## TiVSb4 (space group P4/mcc)
DFT-r2SCAN results
magnetic moment per atom: 0.00 μB per atom

## MgGeTeO6 (space group P42nm)
r2SCAN+rVV10 results
magnetic moment per atom: 0.00 μB per atom

## SrO2 (space group Pa-3)
DFT-r2SCAN results
magnetic moment per atom: 0.00 μB per atom

## triclinic Ca3MgCdO5 (space group P1)
DFT-r2SCAN results
magnetic moment per atom: 0.00 μB per atom

## orthorhombic Pb3SnO8 (space group Immm)
DFT-r2SCAN results
magnetic moment per atom: 0.00 μB per atom

## tetragonal MgGa2GeN4 (space group P-42m)
DFT-r2SCAN results
magnetic moment per atom: 0.00 μB per atom

## rhombohedral Ba4SnO6 (space group R-3c)
HSEsol results
magnetic moment per atom: 0.00 μB per atom

## AgZnInSe3 (space group Cm)
r2SCAN+rVV10 results
magnetic moment per atom: 0.00 μB per atom

## tetragonal Zr11Ge5O32 (space group P-4)
DFT-PBEsol results
magnetic moment per atom: 0.00 μB per atom

## hexagonal CsNi27Ge9Te18 (space group P-6m2)
r2SCAN+rVV10 results
magnetic moment per atom: 0.00 μB per atom

## hexagonal thorium diboride (space group P6/mmm)
DFT-r2SCAN results
magnetic moment per atom: 0.00 μB per atom

## LiCa2Si3 (space group P6/mmm)
DFT-PBEsol results
magnetic moment per atom: 0.00 μB per atom

## orthorhombic Sn12Ge11OsO48 (space group Cmmm)
B3LYP results
remark: the magnetic order is undecided
magnetic moment per atom: 0.03 μB per atom

## rhombohedral CsCo3In4 (space group R-3m)
r2SCAN+rVV10 results
remark: the magnetic order is undecided
magnetic moment per atom: 0.58 μB per atom

## Mg4InSbTe4 (space group C2221)
DFT-HSE06 results
magnetic moment per atom: 0.00 μB per atom

## rhombohedral NaLi5MgTe4 (space group R3m)
optB86b-vdW results
magnetic moment per atom: 0.00 μB per atom

## cubic Sr3PbSe3S (space group Pm-3m)
r2SCAN+rVV10 results
magnetic moment per atom: 0.00 μB per atom

## monoclinic Zr5Sn6Se16 (space group Cm)
rev-vdW-DF2 results
magnetic moment per atom: 0.00 μB per atom

## hexagonal Ba14Ag13ZnSiSb13 (space group P-6)
HSEsol results
magnetic moment per atom: 0.00 μB per atom

## monoclinic Zr4Ta4N11 (space group C2/m)
DFT-r2SCAN results
magnetic moment per atom: 0.00 μB per atom

## orthorhombic Ba12H5I12F7 (space group P222)
DFT-HSE06 results
magnetic moment per atom: 0.00 μB per atom

## tetragonal IrCu3 (space group I4/mmm)
DFT-r2SCAN results
magnetic moment per atom: 0.00 μB per atom

## tetragonal Cs2PdSi5S12 (space group I4/mcm)
DFT-r2SCAN results
magnetic moment per atom: 0.00 μB per atom

## Nb4Co4GaGe3 (space group P-43m)
DFT-r2SCAN results
magnetic moment per atom: 0.00 μB per atom

## orthorhombic NdCoSi2 (space group Cmcm)
DFT-r2SCAN results
remark: 4f moments left out
magnetic moment per atom: 0.00 μB per atom

## Na23AgSi12O36 (space group P1)
DFT-HSE06 results
magnetic moment per atom: 0.00 μB per atom

## ScAg3Hg2 (space group P4/mmm)
DFT-r2SCAN results
remark: the magnetic order is undecided
magnetic moment per atom: 0.00 μB per atom

## antiperovskite Ba3SnO (space group Pm-3m)
r2SCAN+rVV10 results
magnetic moment per atom: 0.00 μB per atom

## monoclinic Hf2Si3 (space group P2/m)
DFT-r2SCAN results
magnetic moment per atom: 0.00 μB per atom

## Zr6In4C3H2 (space group P3m1)
DFT-r2SCAN results
magnetic moment per atom: 0.00 μB per atom

## Hf15TiO9N15 (space group R3)
DFT-r2SCAN results
remark: the magnetic order is undecided
magnetic moment per atom: 0.03 μB per atom

## triclinic Y8SiTe7Br2 (space group P-1)
r2SCAN+rVV10 results
magnetic moment per atom: 0.00 μB per atom